Calculated properties

[LDA] RuNiGe2 [P21], (100) surface, 4.8 Å film: density of states within about 0.2 eV of the Fermi level = 0.449 states/eV per atom
[PBE] HfZrCN (11-20) surface [#156], 6.4 Å film: density of states within about 0.2 eV of the Fermi level = 0.521 states/eV per atom
[rSCAN] BaGe5 (110) surface [#74], 8.4 Å film: density of states within about 0.2 eV of the Fermi level = 0.312 states/eV per atom
[PBEsol] TiGeSi [Fdd2]: density of states within about 0.2 eV of the Fermi level = 0.362 states/eV per atom
[r2SCAN+rVV10] TaS2 (tantalum(IV) sulfide) [#166], nanosheet, 1 layer: density of states within about 0.2 eV of the Fermi level = 0.519 states/eV per atom
[PBE] Zr5C2N3 (100) surface [#12], 14.6 Å film: density of states within about 0.2 eV of the Fermi level = 0.250 states/eV per atom
[LDA] W3GeSi5 (010) surface [#42], 6.8 Å film: density of states within about 0.2 eV of the Fermi level = 0.681 states/eV per atom
[PBE] ordered Ta0.25Nb0.75 (110) surface [#225], 9.3 Å film: density of states within about 0.2 eV of the Fermi level = 1.317 states/eV per atom
[PBEsol] PtCuGaAs (11-20) surface [#156], 7.6 Å film: density of states within about 0.2 eV of the Fermi level = 0.421 states/eV per atom
[rSCAN] TeS3 [#229]: density of states within about 0.2 eV of the Fermi level = 0.578 states/eV per atom
[rev-vdW-DF2] MoReSe4 [#8], nanosheet, 1 layer: density of states within about 0.2 eV of the Fermi level = 0.425 states/eV per atom
[RPBE] FeCu [P4/mmm], (110) surface, 8.7 Å film: density of states within about 0.2 eV of the Fermi level = 0.850 states/eV per atom, spin polarisation near the Fermi level = -60.37 %, largest spin moment on one atom = 2.842 μB
[LDA] Ag2PdSn (100) surface [#59], 4.7 Å film: density of states within about 0.2 eV of the Fermi level = 0.520 states/eV per atom
[PBE+D3(BJ)] HfSnS2Te2 [Pm]: density of states within about 0.2 eV of the Fermi level = 0.277 states/eV per atom
[PBEsol] NaAlSi [P4/nmm], (100) surface, 16.4 Å film: density of states within about 0.2 eV of the Fermi level = 0.096 states/eV per atom
[PBE+D3(BJ)] PdNb2S6 [#12]: density of states within about 0.2 eV of the Fermi level = 0.159 states/eV per atom
[WC] Ru2N [R-3m]: density of states within about 0.2 eV of the Fermi level = 1.002 states/eV per atom, mean Fermi velocity = 4.627 10⁵ m/s
[PBEsol] Si2CGe (100) surface [#115], 5.2 Å film: density of states within about 0.2 eV of the Fermi level = 0.358 states/eV per atom
[optB88-vdW] CoAl6 (100) surface [#139], 7.0 Å film: density of states within about 0.2 eV of the Fermi level = 0.595 states/eV per atom
[r2SCAN] NiAl [Pmmn], (001) surface, 20.4 Å film: density of states within about 0.2 eV of the Fermi level = 0.544 states/eV per atom
[PBE] MoRe [R-3m], (10-10) surface, 5.6 Å film: density of states within about 0.2 eV of the Fermi level = 1.288 states/eV per atom
[rSCAN] γ-MoC [P-6m2]: density of states within about 0.2 eV of the Fermi level = 0.202 states/eV per atom, mean Fermi velocity = 5.716 10⁵ m/s
[BLYP] PtCu2 (11-20) surface [#164], 6.7 Å film: density of states within about 0.2 eV of the Fermi level = 0.609 states/eV per atom
[revPBE] Ba2InBi (110) surface [#38], 3.6 Å film: density of states within about 0.2 eV of the Fermi level = 0.807 states/eV per atom